Calculated properties

monoclinic AgO
functional: HSE06
formation energy: 0.1 eV atom⁻¹
expt.: formation enthalpy = -12 kJ/mol

NaBiS2 (R-3m)
functional: PBE
formation energy: -0.8 eV atom⁻¹

tetragonal LaOI (P4/nmm)
functional: r2SCAN+rVV10
formation energy: -3.1 eV atom⁻¹

cubic UMn2BaO6 (Fm-3m)
functional: r2SCAN+U
formation energy: -1.8 eV atom⁻¹

rhombohedral MgCa4O5 (R-3m)
functional: r2SCAN+U
formation energy: -3.2 eV atom⁻¹

Ni3Fe9O16 (P2)
functional: r2SCAN+U
formation energy: -1.6 eV atom⁻¹

hexagonal La2Sr3Sb3 (P63/mcm)
functional: PBE
formation energy: -1.0 eV atom⁻¹

tetragonal SbBO2F2 (P4bm)
functional: r2SCAN+D4
formation energy: -2.2 eV atom⁻¹

tetragonal In5AgPo8 (P-4)
functional: r2SCAN+rVV10
formation energy: -0.2 eV atom⁻¹

hexagonal SnAgBa (P63/mmc)
functional: r²SCAN
formation energy: -0.5 eV atom⁻¹

tetragonal CuBaF4 (I4/mcm)
functional: r2SCAN+rVV10
formation energy: -3.0 eV atom⁻¹

monoclinic TiSmO3Cl (C2/m)
functional: PBE
formation energy: -3.1 eV atom⁻¹